Compound & Symmetry & Method & Result \\
\hline
W2RuIr5 & Amm2 & DFT (r2SCAN) & 400–700 nm absorption cross section per volume of a sphere in water in the small-particle limit 5.9 μm²/μm³; 700–1350 nm absorption cross section per volume of a sphere in water in the small-particle limit 3.1 μm²/μm³ \\
Gd2Ir3Al9 & Cmcm & DFT (r2SCAN) & principal EFG component Vzz at the Gd site -2.64 ×10²¹ V/m²; Gd quadrupolar asymmetry parameter ηQ 0.58; magnitude of e²qQ/h at the Gd site 81.2 MHz; highest Gd NQR frequency 42.8 MHz \\
CaAl2Ge2 & P-3m1 & DFT (r2SCAN) & principal EFG component Vzz at the Ca site -0.10 ×10²¹ V/m²; Ca quadrupolar asymmetry parameter ηQ 0.00; magnitude of e²qQ/h at the Ca site 0.096 MHz; highest Ca NQR frequency 0.021 MHz; principal EFG component Vzz at the Al site 0.30 ×10²¹ V/m²; Al quadrupolar asymmetry parameter ηQ 0.00 \\
YTa3O9 & P21/m & r²SCAN + spin-orbit coupling & valence-band spin splitting Δv 0.00 meV; valence-band spin-splitting strength αv 0.00 eV Å; conduction band spin-splitting energy 0.00 meV; conduction-band spin-splitting coefficient α 0.00 eV Å \\